DFT results

a-Al2O3 (7.2 OH/nm²), inhibitor layer of benzoic acid (bound by PhCOOH + OH* → C7H5O2* + H2O), lateral cell area: 1.11 nm² by HSE06-D3(BJ)//r2SCAN+rVV10 (remark: r2SCAN+rVV10 missed its lab check on layers' densities and losses; one patch of a glass that a learned potential made; the slab has a lower form) -> differential adsorption reaction energy per molecule, 0 → 0.9 molecules/nm² (negative = exothermic) -0.88 eV, differential adsorption reaction energy per molecule, 0.9 → 1.8 molecules/nm² (negative = exothermic) -1.14 eV, differential adsorption reaction energy per molecule, 1.8 → 2.7 molecules/nm² (negative = exothermic) -0.58 eV, differential adsorption reaction energy per molecule, 2.7 → 3.6 molecules/nm² (negative = exothermic) -0.42 eV, differential adsorption reaction energy per molecule, 3.6 → 4.5 molecules/nm² (negative = exothermic) -0.63 eV, differential adsorption reaction energy per molecule, 4.5 → 5.4 molecules/nm² (negative = exothermic) 1.03 eV